DFT results

## InGaZnO4 with an amorphous structure, Ga atom (neighbours O at 1.82, 1.85, 1.87 and 1.91 Å; nearest metal Ga at 3.04 Å; 4.22 Å from the defect) at an O vacancy (charge +1; the missing O was bonded to 1 In and 2 Ga; nearest metals Ga at 2.2 Å, In at 2.3 Å, Ga at 2.9 Å, In at 2.9 Å and Zn at 3.6 Å)
DFT-r2SCAN results
remark: a learned potential made the glass; this form is never the stable one in HSE06
local s spin magnetization inside the PAW sphere: 0.003 electrons
p-projected spin density integrated over the atomic PAW sphere: 0.003 electrons
d-projected spin population within the atomic PAW sphere: 0.001 electrons

## amorphous InGaZnO_x (In/Ga/Zn molar ratio 1/1/2), In atom (neighbours O at 2.07, 2.08, 2.11 and 2.12 Å; nearest metal Zn at 2.91 Å; 4.34 Å from the defect) at an O vacancy holding one H (charge 0; as H on metal; the missing O was bonded to 1 In, 1 Ga and 2 Zn; nearest metals In at 2.0 Å, In at 2.0 Å, Zn at 2.1 Å, Ga at 2.6 Å and Zn at 3.3 Å)
DFT-r2SCAN results
remark: a learned potential made the glass; it may ionize in a larger cell; this form is never the stable one in HSE06
local s spin magnetization inside the PAW sphere: 0.005 electrons
p-projected spin density integrated over the atomic PAW sphere: 0.001 electrons
d-projected spin population within the atomic PAW sphere: 0.000 electrons